Calculated properties

HSE06+D3(BJ) run on TaWMo2S8 (space group P3m1) finished: calculated Eg = 0.00 eV
M08-SO run on MgCa2Se3 (space group Immm) finished: calculated Eg = 5.25 eV
PBEsol+DMFT run on niobium oxide dichloride (space group C2/m) finished: calculated Eg = 0.62 eV
DFT (PBEsol) run on WNb2VSi4 (space group Pmmm), under 12 GPa finished: calculated Eg = 0.00 eV
HSE06 hybrid DFT run on RuUSb2 (space group P4/nmm) finished: calculated Eg = 0.00 eV
r2SCAN meta-GGA run on SnAg2MgTe4 (space group C2) finished: calculated Eg = 0.63 eV
HSE06 hybrid DFT run on CdZnAg2La2 (space group P-3m1) finished: calculated Eg = 0.00 eV
DFT-LDA run on Zn4Li5Ta (space group P4/mmm) finished: calculated Eg = 0.00 eV
HSE06 hybrid DFT run on Al2InMg2 (space group P2/m) finished: calculated Eg = 0.00 eV
HSE06 hybrid DFT run on rhombohedral lanthanum gallate, under 3 GPa finished: calculated Eg = 5.68 eV; vs experiment: LaGaO3 (orthorhombic perovskite, Pnma) at ambient pressure: band gap = 4.4 eV
v2-sregTM run on Cd2SnPb3Te6 (space group P-3m1), P-3m1 atomic arrangement with 17% mixed pairs finished: calculated Eg = 0.22 eV
r2SCAN meta-GGA run on Sc6C2N (space group C2/m), at the lattice parameters of Y6C2N finished: calculated Eg = 0.00 eV
HISS run on AlFe2Hf (space group Fm-3m), -1% [110] uniaxial strain finished: calculated Eg = 0.00 eV
r2SCAN+D3(BJ) run on C4H8I4Sn (space group P-421c), +1% biaxial strain parallel to (110) finished: calculated Eg = 3.34 eV
LDA (VWN) run on VReFe4 (space group F-43m), +2% biaxial strain in the (001) plane finished: calculated Eg = 0.00 eV
HSEsol run on Ag2SiTe3 (space group Imm2), +1.5% uniaxial strain along [100], other dimensions held finished: calculated Eg = 0.00 eV